Formula, System, Method, Remark, Result
the first transition state in the aqueous cleavage of the Si-N bond of SiF2-NH in the ring SiF2NH(SiH2NH)3 (a cluster model of silicon nitride) by F⁻, "3 further explicit waters, etchant at 1 mol/L, associative path; at this point: Si-O forms and H transfer", B3LYP-D4/C-PCM, -, Si(central)–N(leaving) bond length 1.706 Å; imaginary frequency magnitude 128 cm-1; length of the partially formed Si-O bond 2.338 Å; angle θ between the incipient bond and the bond to the leaving group (LG) 82 °
"reaction intermediate of Si-N bond cleavage by H3PO4 in water for Si(NH2)3-NH2, a molecular cluster model of silicon nitride", "1 further explicit water, etchant at 1 mol/L, associative path; at this point: adduct", B3LYP-D4/C-PCM, -, Si(central)–N(leaving) bond length 1.973 Å; new-bond length d(Si–O) 1.682 Å; angle of the new bond relative to the bond to the leaving group 87 °
"TS3 (Si–N hydrolysis assisted by H3PO4, Si nitride model cluster Si(OH)3-NHSi(NH2)3, aqueous phase)", "3 further explicit waters, etchant at 1 mol/L, associative path; at this point: H transfer", B3LYP-D4/C-PCM, -, Si(central)–N(leaving) bond length 1.824 Å; imaginary frequency magnitude 760 cm-1
first TS of aqueous Si–N scission in the silicon nitride cluster model Si(NHSiH3)(NH2)2–NHSiH3 by HF with added H3PO4, "3 further explicit waters, etchant at 1 mol/L, its parts already together, associative path; at this point: Si-F forms", B3LYP-D4/C-PCM, -, Si(central)–N(leaving) bond length 1.682 Å; imaginary frequency magnitude 90 cm-1; length of the partially formed Si-F bond 2.496 Å; angle θ between the incipient bond and the bond to the leaving group (LG) 76 °
seventh transition state in the aqueous cleavage of the Si-N bond of Si(NH2)2-NH in the ring Si(NH2)2NH(SiH2NH)3 (a cluster model of silicon nitride) by water (helped by H3PO4), "3 further explicit waters, etchant at 1 mol/L, associative path; at this point: H transfer", B3LYP-D4/C-PCM, -, Si(central)–N(leaving) bond length 1.959 Å; imaginary frequency magnitude 946 cm-1
first intermediate of Si-N bond cleavage by H3PO4 in the silicon nitride cluster model Si(NH2)2(OH)-NHSiH3 in water, "6 further explicit waters, etchant at 1 mol/L, associative path; at this point: adduct", B3LYP-D4/C-PCM, -, Si(central)–N(leaving) bond length 1.730 Å
third transition state in the aqueous cleavage of the Si-N bond of SiF2-NH in the ring SiF2NH(SiH2NH)3 (a cluster model of silicon nitride) by acid hydrolysis with H3O⁺, "3 further explicit waters, etchant at 1 mol/L, associative path; at this point: Si-N breaks", B3LYP-D4/C-PCM, -, Si(central)–N(leaving) bond length 2.473 Å; imaginary frequency magnitude 140 cm-1
third intermediate in the aqueous cleavage of the Si-N bond of Si(NHSiH3)(NH2)2-NHSiH3 (a cluster model of silicon nitride) by HF with H3PO4, "3 further explicit waters, etchant at 1 mol/L, its parts already together, associative path; at this point: adduct", B3LYP-D4/C-PCM, -, Si(central)–N(leaving) bond length 1.971 Å
"first intermediate of aqueous Si-N bond scission by acid hydrolysis with H3O⁺ in SiF3-NHSiH3, a cluster representing silicon nitride", "1 further explicit water, etchant at 1 mol/L, associative path; at this point: adduct", B3LYP-D4/C-PCM, -, Si(central)–N(leaving) bond length 1.906 Å; new-bond length d(Si–O) 1.792 Å; angle of the new bond relative to the bond to the leaving group 176 °
gas-phase reaction MoO2(acac)2 + cyclo[NHSiH2NHSiH2] → MoO2(NHSiH2NHSiH2OC(CH3)(CHC(O)(CH3)))(acac), second reactant: a molecular model of a silazane ring of two Si; surface modeled: silicon nitride; acac: acetylacetonate, ωB97X-D3(BJ), a structure keeps a stray imaginary mode, "bond distance d(Si–N) (reactant 2, reacting bond) 1.73 Å; Si-N Mayer BO (reacting bond, reactant 2) 1.05; Hirshfeld charge of the reacting Si atom in the second reactant 0.42 e"
Si(OH)3-N(CH3)SiH3 cluster model of SiCN at the first transition state of silicon–nitrogen bond scission by HF2⁻ in water, "3 further explicit waters, etchant at 1 mol/L, associative path; at this point: Si-F forms", B3LYP-D4/C-PCM, -, Si(central)–N(leaving) bond length 1.878 Å; imaginary frequency magnitude 173 cm-1; length of the partially formed Si-F bond 2.376 Å; angle θ between the incipient bond and the bond to the leaving group (LG) 169 °
"reaction intermediate of Si-N bond cleavage by HF in water for SiF3-N(SiH3)2, a molecular cluster model of silicon nitride", "no further explicit waters, etchant at 1 mol/L, associative path; at this point: adduct", B3LYP-D4/C-PCM, -, Si(central)–N(leaving) bond length 1.979 Å
the third intermediate in the aqueous cleavage of the Si-N bond of Si(NH2)F2-N(SiH3)2 (a cluster model of silicon nitride) by F⁻ with NH4⁺, "3 further explicit waters, etchant at 1 mol/L, its parts already together, associative path; at this point: adduct", B3LYP-D4/C-PCM, -, Si(central)–N(leaving) bond length 1.830 Å; new-bond length d(Si–O) 1.765 Å; angle of the new bond relative to the bond to the leaving group 94 °
the second transition state in the aqueous cleavage of the Si-N bond of Si(NHSiH3)2(OH)-NHSiH3 (a cluster model of silicon nitride) by HF with HCl, "3 further explicit waters, etchant at 1 mol/L, its parts already together, associative path; at this point: H transfer", B3LYP-D4/C-PCM, -, Si(central)–N(leaving) bond length 1.997 Å
the second intermediate in the aqueous cleavage of the Si-N bond of Si(NHSiH3)(OH)2-NHSiH3 (a cluster model of silicon nitride) by F⁻ with NH4⁺, "3 further explicit waters, etchant at 1 mol/L, its parts already together, associative path; at this point: adduct", B3LYP-D4/C-PCM, -, Si(central)–N(leaving) bond length 2.005 Å; new-bond length d(Si–F) 1.719 Å; angle of the new bond relative to the bond to the leaving group 178 °
transition state of the gas-phase ligand exchange Hf(N(CH3)2)4 + SiCl4 → Hf(N(CH3)2)3Cl + SiCl3N(CH3)2, singlet path, ωB97X-D3(BJ), -, r_Si–N (forming bond) 1.85 Å; MBO of the forming Si–N bond 0.91
"first transition structure for solution-phase (water) acid hydrolysis of the Si–N linkage of SiF3–N(SiH3)2, a silicon nitride cluster model, with H3O⁺", "2 further explicit waters, etchant at 1 mol/L, associative path; at this point: Si-O forms", B3LYP-D4/C-PCM, -, Si(central)–N(leaving) bond length 1.684 Å; imaginary frequency magnitude 71 cm-1; length of the partially formed Si-O bond 2.480 Å; angle θ between the incipient bond and the bond to the leaving group (LG) 82 °
second TS of Si-N bond breaking in the Si₃N₄ model cluster Si(OH)3-NHSiH3 by F⁻ in aqueous solution, "6 further explicit waters, etchant at 1 mol/L, associative path; at this point: H transfer", B3LYP-D4/C-PCM, -, Si(central)–N(leaving) bond length 1.901 Å; imaginary frequency magnitude 1022 cm-1
second intermediate in the aqueous cleavage of the Si-N bond of Si(NH2)(OH)2-N(SiH3)2 (a cluster model of silicon nitride) by OH⁻ with N(CH3)4⁺, "3 further explicit waters, etchant at 1 mol/L, its parts already together, associative path; at this point: adduct", B3LYP-D4/C-PCM, -, Si(central)–N(leaving) bond length 1.834 Å
intermediate in the aqueous cleavage of the Si-N bond of Si(OSi(OH)3)(OH)2-NHSiH3 (a cluster model of nitride with silica on it) by two HF, "3 further explicit waters, etchant at 1 mol/L, its parts already together, associative path; at this point: adduct", B3LYP-D4/C-PCM, -, Si(central)–N(leaving) bond length 2.024 Å; new-bond length d(Si–F) 1.695 Å; angle of the new bond relative to the bond to the leaving group 176 °
3rd TS for Si-N cleavage with OH⁻(aq) as the etching species and the SiF3-NHSi(CH3)3 cluster standing in for SiCN, "3 further explicit waters, etchant at 1 mol/L, associative path; at this point: H transfer", B3LYP-D4/C-PCM, -, Si(central)–N(leaving) bond length 1.973 Å; imaginary frequency magnitude 763 cm-1
second transition state in the aqueous cleavage of the Si-N bond of Si(NHSiH3)2(NH2)-NHSiH3 (a cluster model of silicon nitride) by two HF, "3 further explicit waters, etchant at 1 mol/L, its parts already together, associative path; at this point: 2 H transfers", B3LYP-D4/C-PCM, -, Si(central)–N(leaving) bond length 1.799 Å; imaginary frequency magnitude 690 cm-1
second TS of Si-N bond scission by the H2F3⁻ ion in aqueous solution (Si(NH2)2(OH)-NH2 cluster model of silicon nitride), "3 further explicit waters, etchant at 1 mol/L, associative path; at this point: Si-N breaks", B3LYP-D4/C-PCM, -, Si(central)–N(leaving) bond length 2.914 Å; imaginary frequency magnitude 75 cm-1